Calculated properties

Calculations on tetragonal LaRbS4 (space group P4/nbm) with HSE06 yield a magnetic moment per atom of 0.00 Bohr magnetons per atom.

With r2SCAN, we obtain for tetragonal TlNa4 (space group I4/m) (remark: the magnetic order is undecided) a magnetic moment per atom of 0.05 Bohr magnetons per atom.

Calculations on B1 yttrium monophosphide with r²SCAN+rVV10 yield a magnetic moment per atom of 0.00 Bohr magnetons per atom.

Calculations on tetragonal In2SbP (space group I-42d) with r2SCAN yield a magnetic moment per atom of 0.00 Bohr magnetons per atom.